bare Ir(111), N atom (in C2H6N; bonded to 2 C, and to 2 Ir of the surface) of the adsorbed product of the step Ti(NMe2)3* → Ti(NMe2)2* + NMe2* (earlier: Ti(NMe2)4 dissociates at its bond to NMe2), coverage 0.98 per nm²; RPBE ΔSCF on r²SCAN+rVV10 geometries (remark: not checked against measurements; the product may have lower forms); core-level N 1s binding-energy shift (relative to N bonded to 2 C and Ti in gaseous Ti(NMe2)4, after adding the adsorbate-free surface's work function): 1.34 eV
HfZrO4 in Pc, Ta on Hf's site next to a vacancy of O, an ordered alloy, in its lowest form at each charge; DD-r²SCAN (remark: not checked against measurements); relaxation volume (charge 0): -3.5 Å³
the reactant complex of the gas-phase ligand exchange ZrCl4 + In(CH3)3 → Zr(CH3)Cl3 + In(CH3)2Cl, singlet; PW6B95-D3(BJ)//ωB97X-D3(BJ) (remark: not checked against measurements); enthalpy at 298 K relative to the separated reactants: -38.2 kJ/mol
Al4Sb3As in P-43m, B on Sb's site, an ordered alloy; DD-RSH-CAM; distance from the B atom to its nearest neighbour, Al (charge -1): 2.17 Å; displacement of the B atom from the lattice site (charge -1): 0.02 Å; distance from the B atom to its nearest neighbour, Al (charge -2): 2.10 Å; displacement of the B atom from the lattice site (charge -2): 0.02 Å
freestanding ZrO2 membrane with (101) faces and 6 cation layers, derived from the tetragonal P42/nmc polymorph, Miller indices for a 3.6 × 3.6 × 5.2 Å cell, 1×2 supercell, unpassivated, 2 Y_Zr + 1 V_O per 91 Å² cell, dopants in the central layers; r²SCAN+rVV10 (remark: not checked against measurements); mean change on doping in the bond vectors of cation layer 1 (counted from the surface, mean of both faces): 0.14 Å; mean change on doping in the bond vectors of cation layer 2 (counted from the surface, mean of both faces): 0.15 Å; mean change on doping in the bond vectors of cation layer 3 (counted from the surface, mean of both faces): 0.21 Å
bare wurtzite ZnO(10-10), ordered monolayer of the thiol C6H6S (R-SH → RS* + H*, R = phenyl, H* on a surface anion); BEEF-vdW on rev-vdW-DF2 geometries (remark: this kind of calculation missed its lab check); packing density with the lowest energy per molecule (out of 2.39, 2.98 and 3.98): 2.98 molecules/nm²
α-cristobalite SiO2(101) with a single-silanol density of 4.9 nm⁻², band of the symmetric C-H stretch of CH3 bonded to Ga (2 modes per cell) at the reacting site after the step Hf-O-H* + GaMe3 → Hf-O-GaMe2* + CH4 (earlier: HfCl4 binds at O-H and loses Cl as HCl, then H2O replaces the grafted group's Cl with OH, releasing HCl (three times)), cell area 1.6 nm²; DFT-PBEsol (remark: not checked against measurements; the product may have lower forms); infrared intensity (per cell, field normal to the surface): 4.0 km/mol
Si3N4/Si(001) interface with a nearby nitrogen vacancy, 0.5 Å into the Si from interface 2, at a site bonded to 3 Si, Fermi level at the VBM of Si, against N2 molecules; HISS (remark: one site in one model; the carrier is trapped on other atoms nearby; its rebonding leaves an atom further out short of a bond; not checked against measurements); formation energy (charge 0): 3.79 eV
monolayer of MoS2, then modified (added H: 8.6 per nm²), recoil ejection of H2S from the surface, kick along the outward normal to the group H2S as a whole, which has 1 S-Mo bond to the surface and whose S lies 0.66 Å below the highest atom, 1.40 nm² cell at 0 K, one trajectory after a recoil of 0.1942 eV; r²SCAN molecular dynamics; force pulling the H2S back (at 57.99 fs): 0.14 eV/Å; force pulling the H2S back (at 130.59 fs): -0.16 eV/Å; force pulling the H2S back (at 185.59 fs): -0.27 eV/Å; force pulling the H2S back (at 225.19 fs): -0.12 eV/Å; force pulling the H2S back (at 260.39 fs): 0.02 eV/Å; force pulling the H2S back (at 297.79 fs): 0.05 eV/Å
In(OH)2(H2O)-OSi(OH)3 + HF2⁻ reaction in water (In–O bond breaking, In silicate cluster model), with 3 extra explicit water molecules and 1 M etchant, route where the new group first attaches to the metal; B3LYP-D4/C-PCM (remark: this method missed its lab check; the metal has fewer neighbors than in many solids, so may react far more easily than its film; the metal may hold too few waters; ωB97M-V's barriers on metals are below measured ones; forms with a further bridge, which can be much lower, were left out); Gibbs energy rise at 25 °C (between the two points that set ωB97M-V's barrier): 29.1 kJ/mol
GaP (gallium(III) phosphide) in F-43m, #216, Si_P at the P core of the 30° Shockley partial dislocation, Burgers vector 1/6⟨112⟩, line along ⟨110⟩, glide plane (111), core structure: glide set, with its core atoms paired along the line, one defect per 15.4 Å of line; DFT-r2SCAN (remark: not checked against measurements); transition level above the bulk valence band (0/-1, in the bulk): 0.08 eV
monoclinic zirconium dioxide, Cl_O-Y_Zr associate, charge +1, spin 1/2, on the O site with 3 Zr at a mean 2.09 Å, about C1 symmetry, nucleus: Y with 6 O at 2.17 to 2.36 Å and 1 Cl at 2.74 Å, part of the defect, 3.76 Å from the atom with the most spin; PBEsol on HSE06 geometries (remark: this charge is never the stable one); net spin on the atom (in its Voronoi cell): -0.001 electrons
single Mg adatom at a close-packed step on vicinal Nb(110); transition-state theory on r²SCAN+rVV10 with PBEsol's prefactor (remark: this method missed its lab check on barriers; the slab's magnetism may be an artefact); rate per path of hopping along the step's foot (25 °C): 1.3e+10 s⁻¹; rate per path of hopping along the step's foot (100 °C): 3.8e+10 s⁻¹
free-standing 1H-WSe2 monolayer with one top-face Se monovacancy and a single O atom on the sheet, transition-state structure for through-plane transport; r²SCAN+rVV10 (remark: the highest hop lies on one face, not in the crossing); harmonic wavenumber of the guest with the sheet held still (highest mode): 679 cm-1; harmonic wavenumber of the guest with the sheet held still (3rd highest mode, negative if imaginary): -134 cm-1
wurtzite aluminum nitride in P63mc, #186, N_Al defect, charge +1, Cs symmetry, atom: the defect's N, with 3 N as neighbours; DFT-r2SCAN; on-site force constant (stiffest axis, with all other atoms held): 22.7 eV/Å²; on-site force constant (middle axis, with all other atoms held): 21.8 eV/Å²; on-site force constant (softest axis, with all other atoms held): 11.1 eV/Å²
fluorinated monoclinic HfO2(-111) at a coverage of 18.3 F nm⁻², one impact of a neutral 50 eV Kr atom, perpendicular incidence, path 1.14 Å from F lying 1.0 Å above the top and 1.30 Å from Hf lying 0.5 Å below the top, slab temperature 0 K, at the time of largest force on the projectile; DFT-r2SCAN (remark: not checked against measurements; one trajectory, not a mean); potential energy (relative to the slab at rest and the projectile far away): 20.73 eV
the reaction Pt(CH3)2(CO)2* → Pt(CH3)2(CO)* + CO* on Si-terminated PtSi(011) (axes b < a < c) precovered with 2.5 H per nm², 1.58 nm² cell; rev-vdW-DF2 (remark: this method missed its lab check on clean surfaces' barriers; only an estimate, as no saddle converged); energy of the transition state relative to the gas-phase reactant: -0.94 eV; energy of the transition state less that on the clean surface, both relative to the gas: -0.12 eV
amorphous In-Zn oxide (In:Zn = 1:5), Zn atom (bonded to 4 O at 1.90 to 2.11 Å), defect-free, quenched sample 5; LAK on r²SCAN geometries (remark: such values missed their lab check; a learned potential made the glass); quadrupole coupling C_Q of ⁶⁷Zn: 20.9 MHz
suspended 4-cation-layer-thick TiO2 membrane cut parallel to the (101) plane of anatase (I41/amd), 2×1 supercell of 39 Å², on each face 1 O sites each replaced by 2 Cl; one-shot HSE06 on r²SCAN+rVV10 orbitals and geometries (remark: not checked against measurements); surface energy (mean of both faces, relative to the crystal and free HCl and H2O at 0 K): 0.28 J/m²; energy change from the bare film (per O replaced by 2 Cl, taking up HCl and giving off H2O, negative if favorable): -0.704 eV; change in ionisation energy from the bare film (from the bulk band edge, mean of both faces): 1.05 eV
homogeneous gas reaction GeCl4 + GeH2 → GeH2ClGeCl3 (bond insertion); ωB97X-D3(BJ); Ge-Cl distance (broken bond, in the product): 3.60 Å; Ge-Cl Mayer bond order (broken bond, in the product): 0.03; Ge-Ge distance (new bond in the product): 2.40 Å; Ge-Ge Mayer bond order (new bond in the product): 0.82; Ge-Cl distance (new bond in the product): 2.14 Å; Ge-Cl Mayer bond order (new bond in the product): 1.04
NiSi in Pnma, Pt-H pair (Pt on Ni's site and interstitial H), MnP type structure, 96-site supercell, 2.16 Å apart, sharing no host neighbours, H beside 2 Ni; PBEsol on rescaled r²SCAN geometries (remark: not checked against measurements); binding energy (positive if they attract): -0.168 eV
bare Cu(111), C atom (in C2H6Al; bonded to 3 H and Al; one of 2 alike) of the adsorbed product of the step AlHMe2 → AlMe2* + H*, coverage 1.14 per nm²; r²SCAN on r²SCAN+rVV10 geometries (remark: the product may have lower forms); Bader charge of C (ground state): -0.75 e; Bader charge of C (with the core hole, counting its charge): -1.38 e; adsorbate's gain of Bader electrons with the core hole (which overstates the charge transfer): 0.51; range of the initial-state C 1s shifts over the like atoms (highest less lowest): 0.10 eV
NiAl (nickel monoaluminide) in Pm-3m, #221, bismuth diffusion by exchange with a vacancy, from substitutional Bi on the Ni sublattice plus an Ni vacancy, the most stable pair having Bi on an Al site; PBEsol on r²SCAN geometries (remark: not checked against measurements; may not be converged with the cell's size; the host rearranges differently round the pair and the lone vacancy); solute-vacancy binding energy (positive if they attract): 0.72 eV
H-terminated Ge(111) (one H per top Ge atom) with 2.4 HCl per nm² adsorbed, removal of one surface atom as GeH3(g), 1.25 nm² surface cell; HSE06//r²SCAN+rVV10 (remark: not checked against measurements; a rebuilt layer, which a real surface needn't reach; an upper bound); removal energy (at the easiest site found, with any ligands taken from the surface): 3.11 eV
4H-silicon carbide, C_Si-Mg_Si associate, on a hexagonal Si lattice site and a quasi-cubic Si lattice site, respectively, total spin moment 3 μB in the +1 charge state and 2 μB in the 0 charge state; r²SCAN + one-dimensional multiphonon theory with HSE06 coupling (remark: the spin is unsure; such values missed their lab check badly, and real capture can be far faster); direct multiphonon capture cross-section at 300 K (hole capture at charge 0): 5.8e-16 cm²
aqueous cleavage of the Si-N bond of Si(OSiH3)3-NHSiH3 (a cluster model of silicon oxynitride) by HO2⁻ (keeping its O-O bond), 3 added explicit waters, c(etchant) = 1 mol/L, along the associative path; LC-ωPBE-D3(BJ)/SMD//B3LYP-D4 (remark: this method missed its lab check); Gibbs energy of the first transition state relative to the separated reactants (Si-O forms, 25 °C): 33.7 kJ/mol; Gibbs energy of the first intermediate relative to the separated reactants (adduct, 25 °C): 5.4 kJ/mol; Gibbs energy of the second intermediate relative to the separated reactants (adduct, 25 °C): 29.6 kJ/mol; Gibbs energy of the product complex relative to the separated reactants (25 °C): -8.1 kJ/mol
reaction Ru(CH2CHCHCH2)(PhEt)* → Ru(CH2CHCHCH)(PhEt)* + H* on Ru(0001) precovered with 10.1 H per nm², 1.59 nm² cell, PhEt: ethylbenzene; optB88-vdW//rev-vdW-DF2 (remark: the same calculation in rev-vdW-DF2 missed its lab check on clean surfaces' barriers; the search may have missed a lower arrangement of the layer); energy of the transition state relative to the gas-phase reactant: -2.01 eV; energy of the transition state less that on the clean surface, both relative to the gas: 0.85 eV
amorphous indium zinc oxide with an atomic In:Zn ratio of 5:1, In atom (bonded to 5 O; 3.67 Å from the defect) at interstitial H (charge -1; as H on metal; nearest metals Zn at 1.8 Å, In at 2.0 Å, In at 3.3 Å, In at 3.3 Å and In at 3.4 Å); HSE06 on r²SCAN geometries (remark: such values missed their lab check, which had only other elements; a learned potential made the glass; usually not the lowest form at this charge); quadrupole coupling C_Q of ¹¹⁵In: 324 MHz
scission of the Si-N bond of SiF3-NHSiH3 (a Si3N4 model cluster) by OH⁻ in aqueous solution, 2 added explicit waters, c(etchant) = 1 mol/L, along the associative path; r²SCAN-D4/SMD//B3LYP-D4 (remark: this method missed its lab check); Gibbs energy of the reactant complex relative to the separated reactants (25 °C): -5.4 kJ/mol; Gibbs energy of the first transition state relative to the separated reactants (Si-O forms and H transfer, 25 °C): 15.2 kJ/mol; Gibbs energy of the first intermediate relative to the separated reactants (adduct, 25 °C): -82.7 kJ/mol; Gibbs energy of the second transition state relative to the separated reactants (H transfer, 25 °C): -33.6 kJ/mol; Gibbs energy of the second intermediate relative to the separated reactants (adduct, 25 °C): -33.4 kJ/mol; Gibbs energy of the product complex relative to the separated reactants (25 °C): -106.6 kJ/mol
reaction Ni(CO)* → Ni* + CO* on Ni-terminated δ-Ni2Si(100) (axes b < a < c) precovered with 5.7 CO per nm², surface cell area 1.05 nm²; RPBE//rev-vdW-DF2 (remark: the surface itself rearranges; no saddle, and the path may rise further); energy of the proposed path's top above the adsorbed reactant: 0.90 eV
amorphous gallium zinc oxide with an atomic Ga:Zn ratio of 5:1, O atom (bonded to 3 Ga; 2.75 Å from the defect) at an O vacancy holding two H (charge +2; as one H on metal and a hydroxyl; the missing O was bonded to 3 Ga; nearest metals Ga at 1.8 Å, Ga at 2.0 Å, Ga at 2.2 Å, Ga at 3.1 Å and Zn at 3.6 Å); LAK on r²SCAN geometries (remark: such values missed their lab check; a learned potential made the glass); quadrupole coupling C_Q of ¹⁷O: 4.78 MHz
Al substituting for Cu at the Σ5 (310)[001] symmetric tilt grain boundary in θ-CuAl2, solute coverage of 1.1 nm⁻²; LAK + Landauer transport (remark: the same calculation in r2SCAN missed its lab check on pure metals' clean boundaries; may include another fault beside the boundary; the solute hardly binds there; the solute's site lies off the boundary plane; may not be converged); specific resistance added to the clean boundary's: 0.043 fΩ m²; specific resistance: 0.567 fΩ m²; mean electron reflection probability: 34.0 %; Landauer conductance per area: 0.6003 ×10¹⁵ S/m²